Relaxed structures from a DFT study of these cases:
- Ge in place of one Si atom in the top plane of the Si-terminated C49-TiSi2(021) surface; axes a < c < b
- Ge in place of one Si atom 0.3 Å below the Si-terminated C49-TiSi2(021) surface; axes a < c < b
- Ge in place of one Si atom 5.1 Å below the Si-terminated C49-TiSi2(021) surface; axes a < c < b
- Ge in place of one Si atom 5.4 Å below the Si-terminated C49-TiSi2(021) surface; axes a < c < b

They can include metastable forms, forms that only their symmetry keeps from distorting, and reference structures, such as a clean host or a free molecule. Many lattices were held, and may come from another functional. Learned potentials proposed many of the starting structures, and made any amorphous part.

A slab (1 Ge, 47 Si and 24 Ti atoms), relaxed in rev-vdW-DF2 with the first 24 atoms held:
72
Lattice="9.3262 0 0 -3.2944 8.7249 0 0 0 25.3" pbc="T T F"
Si 5.663 0.383 5.5
Si 7.674 3.291 5.5
Si 0.358 6.2 5.5
Si 3.088 2.163 5.871
Si 5.099 5.072 5.871
Si -2.217 7.98 5.871
Ti 8.273 0.728 6.526
Ti 0.958 3.636 6.526
Ti 2.968 6.545 6.526
Ti 5.544 2.615 6.798
Ti -1.771 5.523 6.798
Ti 0.239 8.431 6.798
Si 1.403 1.179 7.454
Si 3.414 4.087 7.454
Si 5.425 6.996 7.454
Si 6.144 0.051 7.824
Si 8.154 2.959 7.824
Si 0.839 5.868 7.824
Si 4.296 1.328 8.66
Si 6.307 4.237 8.66
Si -1.009 7.145 8.66
Si 9.037 0.2 9.031
Si 1.721 3.109 9.031
Si 3.732 6.017 9.031
Ti 6.914 1.667 9.7
Ti -0.401 4.576 9.7
Ti 1.609 7.484 9.7
Ti 2.175 0.646 10.007
Ti 4.186 3.555 10.008
Ti 6.195 6.462 10.008
Si 0.049 2.115 10.629
Si 2.06 5.024 10.631
Si 4.07 7.931 10.631
Si 4.78 0.994 10.985
Si 6.791 3.902 10.986
Si -0.525 6.81 10.985
Si 2.959 2.254 11.874
Si 4.971 5.16 11.878
Si -2.348 8.069 11.874
Si 7.67 1.143 12.224
Si 0.356 4.053 12.224
Si 2.366 6.961 12.228
Ti 5.553 2.61 12.844
Ti -1.764 5.516 12.844
Ti 0.248 8.425 12.841
Ti 0.813 1.587 13.128
Ti 2.824 4.498 13.136
Ti 4.832 7.402 13.136
Si 5.997 0.153 13.814
Si 8.009 3.06 13.812
Si 0.692 5.969 13.814
Si 3.498 1.877 14.212
Si 5.506 4.79 14.222
Si -1.805 7.698 14.212
Si 8.952 0.262 14.988
Si 1.634 3.166 14.988
Si 3.648 6.075 15.02
Si 6.281 2.108 15.476
Si -1.037 5.013 15.475
Si 0.976 7.922 15.479
Ti 2.119 0.684 16.005
Ti 4.13 3.575 16.005
Ti 6.157 6.507 16.005
Ti -0.534 2.519 16.259
Ti 1.461 5.423 16.257
Ti 3.485 8.351 16.257
Si 4.69 1.06 17.033
Si 6.697 3.968 17.032
Si -0.619 6.871 17.033
Si 9.151 0.122 17.31
Si 1.835 3.029 17.31
Ge 3.854 5.932 17.434

A slab (1 Ge, 47 Si and 24 Ti atoms), relaxed in rev-vdW-DF2 with the first 24 atoms held:
72
Lattice="9.3262 0 0 -3.2944 8.7249 0 0 0 25.3" pbc="T T F"
Si 5.663 0.383 5.5
Si 7.674 3.291 5.5
Si 0.358 6.2 5.5
Si 3.088 2.163 5.871
Si 5.099 5.072 5.871
Si -2.217 7.98 5.871
Ti 8.273 0.728 6.526
Ti 0.958 3.636 6.526
Ti 2.968 6.545 6.526
Ti 5.544 2.615 6.798
Ti -1.771 5.523 6.798
Ti 0.239 8.431 6.798
Si 1.403 1.179 7.454
Si 3.414 4.087 7.454
Si 5.425 6.996 7.454
Si 6.144 0.051 7.824
Si 8.154 2.959 7.824
Si 0.839 5.868 7.824
Si 4.296 1.328 8.66
Si 6.307 4.237 8.66
Si -1.009 7.145 8.66
Si 9.037 0.2 9.031
Si 1.721 3.109 9.031
Si 3.732 6.017 9.031
Ti 6.913 1.668 9.699
Ti -0.402 4.576 9.698
Ti 1.609 7.485 9.699
Ti 2.175 0.646 10.007
Ti 4.185 3.554 10.007
Ti 6.196 6.462 10.008
Si 0.049 2.116 10.63
Si 2.059 5.024 10.63
Si 4.07 7.932 10.631
Si 4.781 0.993 10.986
Si 6.791 3.901 10.986
Si -0.523 6.81 10.986
Si 2.961 2.251 11.877
Si 4.97 5.159 11.872
Si -2.344 8.069 11.872
Si 7.67 1.144 12.226
Si 0.355 4.053 12.226
Si 2.366 6.962 12.226
Ti 5.552 2.607 12.846
Ti -1.762 5.516 12.844
Ti 0.249 8.427 12.846
Ti 0.812 1.588 13.128
Ti 2.822 4.496 13.128
Ti 4.834 7.404 13.127
Si 5.997 0.152 13.822
Si 8.005 3.06 13.818
Si 0.692 5.972 13.818
Si 3.497 1.881 14.221
Si 5.507 4.791 14.211
Si -1.81 7.697 14.211
Si 8.945 0.264 14.984
Si 1.63 3.171 14.989
Si 3.64 6.08 14.984
Si 6.273 2.105 15.482
Si -1.037 5.015 15.477
Si 0.973 7.93 15.481
Ti 2.1 0.682 15.999
Ti 4.125 3.612 15.999
Ti 6.141 6.501 15.998
Ti -0.54 2.521 16.265
Ti 1.473 5.431 16.265
Ti 3.501 8.326 16.254
Si 6.692 3.969 17.035
Si -0.622 6.879 17.034
Ge 4.69 1.056 17.203
Si 9.153 0.119 17.306
Si 1.841 3.026 17.308
Si 3.849 5.937 17.306

A slab (1 Ge, 47 Si and 24 Ti atoms), relaxed in rev-vdW-DF2 with the first 24 atoms held:
72
Lattice="9.3262 0 0 -3.2944 8.7249 0 0 0 25.3" pbc="T T F"
Si 5.663 0.383 5.5
Si 7.674 3.291 5.5
Si 0.358 6.2 5.5
Si 3.088 2.163 5.871
Si 5.099 5.072 5.871
Si -2.217 7.98 5.871
Ti 8.273 0.728 6.526
Ti 0.958 3.636 6.526
Ti 2.968 6.545 6.526
Ti 5.544 2.615 6.798
Ti -1.771 5.523 6.798
Ti 0.239 8.431 6.798
Si 1.403 1.179 7.454
Si 3.414 4.087 7.454
Si 5.425 6.996 7.454
Si 6.144 0.051 7.824
Si 8.154 2.959 7.824
Si 0.839 5.868 7.824
Si 4.296 1.328 8.66
Si 6.307 4.237 8.66
Si -1.009 7.145 8.66
Si 9.037 0.2 9.031
Si 1.721 3.109 9.031
Si 3.732 6.017 9.031
Ti 6.911 1.67 9.688
Ti -0.402 4.577 9.704
Ti 1.608 7.485 9.704
Ti 2.175 0.645 10.012
Ti 4.184 3.555 10.011
Ti 6.196 6.462 10.012
Si 0.07 2.128 10.616
Si 2.059 5.024 10.637
Si 4.066 7.907 10.616
Si 4.771 0.998 10.988
Si 6.783 3.909 10.988
Si -0.524 6.81 10.991
Si 2.956 2.256 11.883
Si 4.965 5.162 11.884
Si -2.341 8.066 11.888
Ge 7.667 1.147 12.24
Si 0.352 4.052 12.235
Si 2.365 6.964 12.235
Ti 5.538 2.619 12.861
Ti -1.764 5.519 12.855
Ti 0.245 8.426 12.855
Ti 0.825 1.593 13.148
Ti 2.82 4.498 13.143
Ti 4.833 7.39 13.148
Si 0.691 5.97 13.829
Si 5.964 0.136 13.855
Si 8.012 3.098 13.855
Si 3.49 1.883 14.228
Si 5.503 4.795 14.228
Si -1.808 7.698 14.231
Si 8.95 0.26 15.01
Si 1.63 3.174 15.006
Si 3.638 6.079 15.006
Si 6.277 2.108 15.49
Si -1.041 5.027 15.511
Si 0.961 7.923 15.511
Ti 2.114 0.688 16.023
Ti 4.128 3.594 16.02
Ti 6.134 6.504 16.023
Ti -0.539 2.523 16.282
Ti 1.47 5.431 16.279
Ti 3.482 8.338 16.282
Si 4.684 1.07 17.055
Si 6.685 3.965 17.055
Si -0.629 6.882 17.069
Si 9.151 0.121 17.331
Si 1.834 3.031 17.327
Si 3.844 5.938 17.328

A slab (1 Ge, 47 Si and 24 Ti atoms), relaxed in rev-vdW-DF2 with the first 24 atoms held:
72
Lattice="9.3262 0 0 -3.2944 8.7249 0 0 0 25.3" pbc="T T F"
Si 5.663 0.383 5.5
Si 7.674 3.291 5.5
Si 0.358 6.2 5.5
Si 3.088 2.163 5.871
Si 5.099 5.072 5.871
Si -2.217 7.98 5.871
Ti 8.273 0.728 6.526
Ti 0.958 3.636 6.526
Ti 2.968 6.545 6.526
Ti 5.544 2.615 6.798
Ti -1.771 5.523 6.798
Ti 0.239 8.431 6.798
Si 1.403 1.179 7.454
Si 3.414 4.087 7.454
Si 5.425 6.996 7.454
Si 6.144 0.051 7.824
Si 8.154 2.959 7.824
Si 0.839 5.868 7.824
Si 4.296 1.328 8.66
Si 6.307 4.237 8.66
Si -1.009 7.145 8.66
Si 9.037 0.2 9.031
Si 1.721 3.109 9.031
Si 3.732 6.017 9.031
Ti 6.913 1.668 9.701
Ti -0.402 4.573 9.7
Ti 1.612 7.485 9.7
Ti 2.181 0.655 9.998
Ti 4.186 3.554 10.009
Ti 6.19 6.453 9.998
Si 0.047 2.123 10.632
Si 2.06 5.023 10.634
Si 4.062 7.931 10.632
Si 4.779 0.994 10.989
Si 6.79 3.902 10.989
Si -0.495 6.79 10.99
Si 2.959 2.253 11.879
Si 4.969 5.161 11.879
Ge -2.369 8.085 11.877
Si 7.664 1.149 12.234
Si 0.354 4.054 12.233
Si 2.364 6.962 12.233
Ti 5.551 2.61 12.85
Ti -1.758 5.51 12.857
Ti 0.256 8.424 12.857
Ti 0.81 1.609 13.147
Ti 2.824 4.495 13.138
Ti 4.813 7.399 13.147
Si 5.995 0.153 13.824
Si 8.006 3.062 13.824
Si 0.696 5.967 13.827
Si 3.495 1.883 14.223
Si 5.504 4.791 14.223
Si -1.764 7.667 14.276
Si 8.965 0.25 14.997
Si 1.634 3.176 15.004
Si 3.638 6.075 15.004
Si 6.28 2.106 15.489
Si -1.038 5.012 15.497
Si 0.977 7.926 15.497
Ti 2.122 0.692 16.024
Ti 4.129 3.593 16.016
Ti 6.134 6.495 16.024
Ti -0.535 2.516 16.27
Ti 1.471 5.43 16.276
Ti 3.489 8.337 16.27
Si 4.689 1.061 17.051
Si 6.695 3.964 17.05
Si -0.623 6.878 17.054
Si 9.15 0.122 17.323
Si 1.836 3.033 17.325
Si 3.843 5.936 17.325
